First-principles data

BaSrZnO₃ [#63] was studied in DFT (r2SCAN), where its mean Ba Bader volume equals 25.9 Å3, its mean Sr Bader volume equals 17.1 Å3, its mean Zn Bader volume equals 10.9 Å3 and its mean O Bader volume equals 17.7 Å3.